Calculated properties

| Formula | Space group | System | Functional | Remark | Result |
|---|---|---|---|---|---|
| monoclinic Ti2IrSi2(010) slab | C2/m, #12 | 5.8 Å film | DFT-r2SCAN | - | DOS within ~0.2 eV of E_F 1.000 states/eV per atom |
| CrAu8Ag2 | P-1 | (001) surface, 7.6 Å film | DFT-r2SCAN | not the ground state | DOS within ~0.2 eV of E_F 0.324 states/eV per atom; spin polarization near E_F 5.25 %; highest spin magnetic moment among all atomic sites 3.917 Bohr magnetons |